First-principles data

crystal; system; method; result
transition state of the gas-phase protolysis Sc(Me-amd)Cp2 + HCl → Sc(Me-amd)CpCl + CpH; "singlet path; Me-amd: N,N'-dimethylacetamidinate"; ωB97X-D3(BJ); "Sc-C distance (breaking bond) 2.57 Å; Sc-C Mayer bond order (breaking bond) 1.22; H-Cl distance (breaking bond) 1.53 Å; H-Cl Mayer bond order (breaking bond) 0.48; Sc-Cl distance (forming bond) 2.83 Å; Sc-Cl Mayer bond order (forming bond) 0.48"
transition state of the gas-phase protolysis ScCp2Cl + CH3OH → Sc(CH3O)CpCl + CpH; along the singlet reaction coordinate; ωB97X-D3(BJ); "Sc-C distance (breaking bond) 2.57 Å; Sc-C Mayer bond order (breaking bond) 1.10; H-O distance (breaking bond) 1.37 Å; H-O Mayer bond order (breaking bond) 0.27; Sc-O distance (forming bond) 2.03 Å; Sc-O Mayer bond order (forming bond) 0.61"
reactant complex of the gas-phase protolysis ScCp2Cl + HCl → ScCpCl2 + CpH; singlet spin state; ωB97X-D3(BJ); "Sc-C distance (bond that the reaction breaks) 2.44 Å; Sc-C Mayer bond order (bond that the reaction breaks) 1.92; H-Cl distance (bond that the reaction breaks) 1.35 Å; H-Cl Mayer bond order (bond that the reaction breaks) 0.76; Sc-Cl distance (bond that the reaction forms) 2.79 Å; Sc-Cl Mayer bond order (bond that the reaction forms) 0.41"
gaseous Sc(tBu)Cl2⁻; doublet, anion of: (tert-butyl)dichloroscandium; ωB97X-D3(BJ); "Sc-C distance (center to ligand) 2.270 Å; Sc-Cl distance (center to ligand) 2.415 Å; smallest C-Sc-Cl angle 113 degrees; largest C-Sc-Cl angle 117 degrees; Cl-Sc-Cl angle 130 degrees"